First-principles data

r²SCAN+U shifted to the HSE06 gap run on rhombohedral FrRa₂Ni₂F₉ [R3m] finished: refractive index extrapolated to infinite wavelength = 1.61, ε_inf = 2.61, RI at 589 nm = 1.63, birefringence Δn at long wavelengths = 0.005, refractive-index anisotropy at 589 nm = 0.005, V-number = 78